First-principles data

Cd5ZnSSe5 (R3, No. 146), under biaxial strain of +0.5% in the (0001) plane
functional: HSE12s
calculated direct band gap: 1.861 eV
total energy per atom referenced to zero strain: 0.398 meV per atom
⟨σ∥⟩ (tension positive): 0.469 GPa

La4N2S3 (C2/c, No. 15)
functional: r2SCAN+SOC
formation enthalpy: -2.23 eV atom⁻¹

CuIn (P6/mmm, No. 191)
functional: r2SCAN meta-GGA
remark: without LO-TO splitting
highest-frequency Γ mode without LO–TO splitting: 214 cm^-1

TaW2N3 (R32, No. 155)
functional: PET-OMAD-S (machine-learned potential)
C44: 138.0 GPa
ν (Hill average): 0.305
longitudinal sound speed in the polycrystalline material: 5.935 km s⁻¹
polycrystalline shear wave velocity: 3.143 km s⁻¹
Debye temperature (elastic): 480.9 K

Sn2GeSi (Pmm2, No. 25)
functional: DFT (PBEsol)
lowest q = 0 optical phonon frequency ν_opt (minus sign if imaginary): 48.36 cm^-1

NbTa2Ru3 (Cmmm, No. 65)
functional: HSE06 hybrid DFT
density of states N(E) averaged over approximately EF ± 0.4 eV: 0.510 states/eV per atom
modulus of rigidity (Hill average): 102.0 GPa
aggregate Young's modulus Y (VRH): 268.7 GPa
highest Γ-point phonon frequency of the simulation cell: 230.2 cm^-1
ν (Hill average): 0.317
longitudinal sound speed in the polycrystalline material: 5.353 km s⁻¹

FePt2Mn (C2/m, No. 12)
functional: HSE06 hybrid DFT
remark: doubtful: the cell isn't fully relaxed
calculated Eg: 0.00 eV

TlGaSSe (P6_3mc, No. 186)
functional: r2SCAN+D3(BJ)
remark: without LO-TO splitting
highest-frequency Γ mode without LO–TO splitting: 297 cm^-1